DFT results

Q: What does OFR2 give for TaTe2Br2 in C2/m?
A: The electronic density of states near the Fermi level (within about 0.2 eV) is 0.386 states/eV per atom.

Q: What does DFT (PBEsol) give for a (100) slab of Ta2PtPd4 in C2/m (8.9 Å film)?
A: The electronic density of states near the Fermi level (within about 0.2 eV) is 0.646 states/eV per atom.

Q: What does HISS give for a (100) slab of Sc2Co2Si in Immm (5.6 Å film)?
A: The electronic density of states near the Fermi level (within about 0.2 eV) is 0.393 states/eV per atom.

Q: What does r2SCAN meta-GGA give for Nb2Te3 in C2/m?
A: The electronic density of states near the Fermi level (within about 0.2 eV) is 0.570 states/eV per atom.

Task: estimate the DFT-LDA result for a (11-20) slab of PdCoO2 delafossite (5.6 Å film).
Answer: electronic density of states near the Fermi level (within about 0.2 eV) 0.729 states/eV per atom, electron spin polarization in an energy window around E_F -36.12 % and max. atomic spin moment m_s 1.316 Bohr magnetons

Task: estimate the HSE06 hybrid DFT result for a (110) film of MgYPdAu (about 12 Å thick, with Cu for the outermost Au).
Answer: electronic density of states near the Fermi level (within about 0.2 eV) 0.524 states/eV per atom

Q: What does HSEsol give for a (100) film of IrCuZnGa (about 10 Å thick)?
A: The electronic density of states near the Fermi level (within about 0.2 eV) is 0.223 states/eV per atom.

Q: What does HSE06 hybrid DFT give for a (100) slab of Sc2SnO2 in I4/mmm (7.1 Å film)?
A: The electronic density of states near the Fermi level (within about 0.2 eV) is 0.120 states/eV per atom.

Task: estimate the r2SCAN meta-GGA result for a (001) slab of Ti2Sn in Cmcm (8.9 Å film).
Answer: electronic density of states near the Fermi level (within about 0.2 eV) 1.338 states/eV per atom

Task: estimate the HSE12 result for a (001) slab of TiCo in Cmcm (4.0 Å film).
Answer: electronic density of states near the Fermi level (within about 0.2 eV) 0.442 states/eV per atom

Q: What does HSE06 hybrid DFT give for the (11-20) surface of TiPtGa in P63/mmc (8.7 Å film)?
A: The electronic density of states near the Fermi level (within about 0.2 eV) is 0.415 states/eV per atom.

Q: What does HSE06 hybrid DFT give for Zr2TiN in Immm?
A: The electronic density of states near the Fermi level (within about 0.2 eV) is 0.375 states/eV per atom and the mean magnitude of the group velocity on the Fermi surface is 4.586 10⁵ m/s.

Q: What does DFT-LDA give for the (100) surface of Ca3Al2Si2 in Immm (10.2 Å film)?
A: The electronic density of states near the Fermi level (within about 0.2 eV) is 0.800 states/eV per atom.

Q: What does HSE06 hybrid DFT give for a (001) slab of MoSi2 in Pnma (12.5 Å film)?
A: The electronic density of states near the Fermi level (within about 0.2 eV) is 0.136 states/eV per atom.

Q: What does DFT (PBEsol) give for a thin (001)-oriented layer of YMnGe (about 14 Å thick (on the ordered crystal's own axes), with Ga for the outermost Y)?
A: The electronic density of states near the Fermi level (within about 0.2 eV) is 0.748 states/eV per atom, the electron spin polarization in an energy window around E_F is -6.25 % and the max. atomic spin moment m_s is 2.176 Bohr magnetons.

Q: What does DFT-LDA give for a (100) slab of ZrCoCu2 in I4/mmm (3.6 Å film)?
A: The electronic density of states near the Fermi level (within about 0.2 eV) is 0.974 states/eV per atom.

Q: What does vdW-DF3-opt2 give for a (10-10) slab of Sc6FeSe2 in P-62m (19.0 Å film) (remark: doubtful: the cells may differ in a second way, such as a distortion that only some of them made, so their differences needn't come from the stated change)?
A: The electronic density of states near the Fermi level (within about 0.2 eV) is 1.048 states/eV per atom.

Q: What does HSE06 hybrid DFT give for the (001) surface of NbCrTe5 in P21/m (20.1 Å film)?
A: The electronic density of states near the Fermi level (within about 0.2 eV) is 0.179 states/eV per atom, the electron spin polarization in an energy window around E_F is 23.89 % and the max. atomic spin moment m_s is 3.269 Bohr magnetons.

Q: What does SCAN+rVV10 give for a thin (110)-oriented layer of Ti2FeIn (about 8 Å thick (on the ordered crystal's own axes), with Al for the outermost In)?
A: The electronic density of states near the Fermi level (within about 0.2 eV) is 0.914 states/eV per atom.

Q: What does DFT-LDA give for a (100) slab of La4RuIr in Cmmm (18.8 Å film)?
A: The electronic density of states near the Fermi level (within about 0.2 eV) is 0.701 states/eV per atom.

Q: What does HSE06 hybrid DFT give for BaMg2Ga6 in Immm?
A: The electronic density of states near the Fermi level (within about 0.2 eV) is 0.265 states/eV per atom.

Task: estimate the r2SCAN meta-GGA result for a (110) slab of Sc2PdZn6 in C2/m (9.5 Å film).
Answer: electronic density of states near the Fermi level (within about 0.2 eV) 0.524 states/eV per atom

Task: estimate the vdW-DF-C09 result for a (010) slab of Lu2Pt in Pnma (9.2 Å film).
Answer: electronic density of states near the Fermi level (within about 0.2 eV) 0.895 states/eV per atom

Q: What does AM05 give for a (110) film of SrCa2Al (about 8 Å thick (on the ordered crystal's own axes))?
A: The electronic density of states near the Fermi level (within about 0.2 eV) is 0.896 states/eV per atom.